Compound	Space group	Theory	Remark	Highest Γ-point phonon frequency [1/cm]
Ag2CdSiSe3Te	Cm	SOGGA	without LO-TO splitting	401